DFT results

NaPt8 [P3m1]; r2SCAN meta-GGA; formation energy: -0.09 eV/atom
In4GeTe4 [Pa-3]; r2SCAN+rVV10; formation energy: -0.34 eV/atom
Ga5Pu3O12 [Ia-3d]; r2SCAN meta-GGA; formation energy: -2.63 eV/atom
CaGaN [P4/nmm]; r2SCAN+rVV10; formation energy: -0.91 eV/atom
magnesium silicon arsenide [Pmc21]; r2SCAN meta-GGA; formation energy: -0.37 eV/atom
Mg2HfTiN4 [C2/c]; r2SCAN+rVV10; formation energy: -1.66 eV/atom
Cs2Ag3Cu3Ge8Si6S24 [P2]; r2SCAN+rVV10; formation energy: -0.62 eV/atom
ScTa3N6 [Ia-3]; r2SCAN meta-GGA; formation energy: -1.46 eV/atom
Ca2Pd5O12 [P-1]; r2SCAN meta-GGA; formation energy: -1.12 eV/atom
KNa2Ba2H5Br2 [I4/mmm]; HSEsol; formation energy: -0.92 eV/atom
Ta2VB4 [Immm]; r2SCAN meta-GGA; formation energy: -0.80 eV/atom
Ta7WGe16 [P222]; r2SCAN meta-GGA; formation energy: -0.08 eV/atom
wurtz-kesterite copper zinc silicon selenide; r2SCAN meta-GGA; formation energy: -0.49 eV/atom
antiperovskite Ni3ZnC; r2SCAN+rVV10; formation energy: -0.05 eV/atom
Ba3Pt7Au8 [Cmmm]; r2SCAN meta-GGA; formation energy: -0.57 eV/atom
lithium fluoride [Pnma]; r2SCAN meta-GGA; formation energy: -3.10 eV/atom; vs measured: LiF (Fm-3m): formation enthalpy -144.7 kcal/mol (298 K)
KNa3B16P20 [P-4m2]; r2SCAN meta-GGA; formation energy: -0.44 eV/atom
strontium dioxide [Pnma]; r2SCAN+rVV10; formation energy: -2.14 eV/atom; vs measured: SrO2 (I4/mmm): formation enthalpy -153.6 kcal/mol (298 K)
Ti2W3N5 [Amm2]; r2SCAN meta-GGA; formation energy: -1.02 eV/atom
CuSiP2 [I-42d]; r2SCAN meta-GGA; formation energy: -0.17 eV/atom
Ir3Pt19Cu2Si12 [P-42m]; r2SCAN meta-GGA; formation energy: -0.72 eV/atom
Ti10Ge5N18 [Cm]; r2SCAN meta-GGA; formation energy: -1.20 eV/atom
CuMg23Mo7ReN32 [Cm]; r2SCANh; formation energy: -0.93 eV/atom
TiCoNi13Zn8GaAl6 [Amm2]; r2SCAN meta-GGA; formation energy: -0.42 eV/atom
Y2Hf2CuTe2 [I4/mmm]; r2SCAN meta-GGA; formation energy: -0.81 eV/atom
Si2O3S [C2/m]; r2SCAN+rVV10; formation energy: -2.35 eV/atom
ScClF2 [P4/mmm]; HSE06+D3; formation energy: -3.57 eV/atom
HgMn6O13 [R-3]; r2SCAN+U; formation energy: -1.65 eV/atom
Ni3Co5Te16 [P2/m]; r2SCAN meta-GGA; formation energy: -0.16 eV/atom
CuGeAsS [Pca21]; r2SCAN meta-GGA; formation energy: -0.24 eV/atom
Nb5Ga2C4 [P63/mmc]; DFT (PBEsol); formation energy: -0.57 eV/atom
K2Ba3Hf2O5ClF5 [P4/nmm]; r2SCAN meta-GGA; formation energy: -3.60 eV/atom